First-principles data

[r²SCAN] hcp Ru(0001) / δ-Ni2Si(010) junction, bottom-to-top order, 11:2 surface-cell match, maximum strain 1.8%, 1° twist between close-packed rows of successive crystals (remark: an idealized interface): Q_Bader/A of the lower Ru = -1.2 e/nm², areal net Bader charge of the upper Ni2Si = 1.2 e/nm²
[r²SCAN] hcp Ru(0001) / B20 PdAl(001) junction, bottom-to-top order, 15:4 surface-cell match, maximum strain 1%, 7° twist between close-packed rows of successive crystals (remark: an idealized interface): Q_Bader/A of the lower Ru = -4.2 e/nm², areal net Bader charge of the upper PdAl = 4.2 e/nm²